PBEsol run on CNNb3 (R3m) (remark: without LO-TO splitting) finished: maximum zone-center phonon frequency (no LO-TO splitting) = 627 1/cm
PBEsol run on GeSi2Sn (Pmm2), +1.5% (001) biaxial strain (remark: without LO-TO splitting) finished: maximum zone-center phonon frequency (no LO-TO splitting) = 433 1/cm
PBEsol run on Cl6Cs2Pb (Fm-3m) (remark: without LO-TO splitting) finished: maximum zone-center phonon frequency (no LO-TO splitting) = 263 1/cm
PET-OMAD-S (machine-learned potential) run on AsBInN (R3m) (remark: without LO-TO splitting) finished: maximum zone-center phonon frequency (no LO-TO splitting) = 950 1/cm